Calculated properties

α-Ga2O3 (R-3c) doped with Ce on 1.56% of the Ga sites (6.5×10²⁰ cm⁻³), without spin-orbit coupling, periodic arrangement of neutral dopant atoms, undoped bulk r2SCAN cell dimensions by TASK on r2SCAN geometries (remark: not checked against measurements; dopant states pin the Fermi level, so the carrier count is an estimate) -> calculated mean energy of the minority-spin impurity band in the gap (above the valence band edge) 0.19 eV, calculated bottom of the minority-spin impurity band in the gap (above the valence band edge) 0.17 eV, calculated top of the minority-spin impurity band in the gap (above the valence band edge) 0.22 eV, filling of the minority-spin impurity band in the gap 100 %, share on Ce of the minority-spin impurity band in the gap 7 %, share on Ce's neighbors of the minority-spin impurity band in the gap 48 %
2H-MoTe2 (P63/mmc) with N on 1.56% of the Te sites (4.1×10²⁰ cm⁻³), bulk layered crystal, periodic array of neutral dopants, at the undoped r2SCAN+rVV10 lattice, no spin-orbit coupling by r2SCAN on r2SCAN+rVV10 geometries (remark: not checked against measurements; its carriers are neither clearly free nor bound; the valence band edge is ill-defined) -> calculated mean energy of the minority-spin impurity band in the gap (above the valence band edge) 0.29 eV, calculated bottom of the minority-spin impurity band in the gap (above the valence band edge) 0.26 eV, calculated top of the minority-spin impurity band in the gap (above the valence band edge) 0.30 eV, filling of the minority-spin impurity band in the gap 6 %, share on N of the minority-spin impurity band in the gap 8 %, share on N's neighbors of the minority-spin impurity band in the gap 12 %
orthorhombic Pmc2₁ MgZnO2 with W at 1.3×10²¹ cm⁻³ on 6.25% of Zn sites, ordered alloy, periodic array of neutral dopants, at the undoped r2SCAN lattice, site symmetry 1, no spin-orbit coupling by HSE06 on r2SCAN geometries (remark: not checked against measurements; another form is close in energy, and other methods may prefer it) -> calculated mean energy of the minority-spin impurity band in the gap (above the valence band edge) 2.80 eV, calculated bottom of the minority-spin impurity band in the gap (above the valence band edge) 2.57 eV, calculated top of the minority-spin impurity band in the gap (above the valence band edge) 2.85 eV, filling of the minority-spin impurity band in the gap 100 %, share on W of the minority-spin impurity band in the gap 26 %, share on W's neighbors of the minority-spin impurity band in the gap 17 %